CoSi2 (Fm-3m), randomly placed Al atoms on Si sites, 2.9 per 100 lattice sites, or 4% of the Si sites; DFT (PBEsol); N(EF): 0.37 states/(eV atom)